Computed values

| crystal | symmetry | case | method | remark | result |
|---|---|---|---|---|---|
| Mn2CoGa | #44 | - | r2SCAN meta-GGA | - | width of the hyperbolic range of photon energy 0.00 eV; chroma C* 2; lightness L* 79; redness a* 0.00; yellowness b* 2; least plasma energy over polarisations 0.98 eV |
| Sc2GaTe | #63 | - | Boltzmann equation in the hybrid HSE06 | without scattering by electrons; metallic, and in good metals electrons carry most of the heat; the lattice part leaves out scattering by electrons, so may be too high | ratio of the best direction's lattice thermal conductivity to the worst's at 300 K by the Boltzmann equation in HSE06 3.31; lattice thermal conductivity in its worst direction at 300 K by the Boltzmann equation in HSE06 2.97 W/(m K); mean lattice thermal conductivity at 300 K by the Boltzmann equation in HSE06 7.30 W/(m K) |
| trirutile magnesium antimonate | - | - | r2SCANh | without LO-TO splitting | highest zone-center phonon 823 cm⁻¹ |
| Cu6As4S9 | #1 | - | DD-RSH-CAM with spin-orbit coupling | - | calculated excess of the least direct gap over the band gap by DD-RSH-CAM 0.02 eV |
| CsCuZrSe3 | #63 | - | a fit to the RPA's screening (on r2SCAN's bands) | - | inverse range of the screening 1.20 Å⁻¹ |
| Ca2BiF | Cmcm | - | r2SCAN meta-GGA | - | magnetic moment 0.00 μB per atom |
| Sc3InS6 | #5 | temperature: 300 | r2SCAN meta-GGA | - | lattice thermal conductivity along c at 300 K by the Boltzmann equation in r2SCAN 2.40 W/(m K) |
| BaBi2O5 | #63 | - | Meep, on r2SCAN | - | wire-grid extinction ratio at 365 nm 4.5 dB; wire-grid transmittance at 365 nm 78 % |
| BaAlGe | P-6m2 | - | r2SCAN meta-GGA | - | root-mean-square Fermi velocity 5.34 10⁵ m/s |
| Cd3BeS4 | #31 | - | r2SCAN meta-GGA | - | bulk modulus 68 GPa |
| ScInSe2 | R-3m | - | r2SCAN+rVV10 | - | density 5.26 g/cm³; energy above competing phases 35 meV/atom; cohesive energy 4.42 eV/atom |
| fingerite (Cu11V6O26) | - | - | r2SCAN+U with the gap of HSE06, with independent particles | - | film's extinction coefficient k at 193 nm 1.21; film's refractive index n at 193 nm 2.39 |